Calculated properties

WLi4O5 in I4, tetragonal was studied in DFT-r2SCAN, where its crystal density equals 5.48 g/cm³, its energy relative to competing phases equals 30 meV/atom and its cohesive energy (E_coh) equals 5.21 eV/atom. Heusler Ga2RhLi was studied in DFT-r2SCAN, where its crystal density equals 7.64 g/cm³, its cohesive energy (E_coh) equals 3.75 eV/atom and its DOS at EF equals 0.34 per eV per atom.